Calculated properties

Task: estimate the r2SCAN+rVV10 result for tetragonal MnCuZn6 (P4/mmm) (biaxial ε∥ = -1%, (001) plane).
Answer: DOS near EF (about ±0.2 eV) 0.278 states/eV per atom, spin polarization around the Fermi energy -24.78 %, largest single-site spin moment (m_max) 3.616 μ_B and average in-plane stress (σxx + σyy)/2 (tensile > 0) -0.223 GPa

Task: estimate the DFT (PBEsol) result for trigonal PdNi2InSb (P3m1) (under an applied pressure of 2.5 GPa).
Answer: DOS near EF (about ±0.2 eV) 0.520 states/eV per atom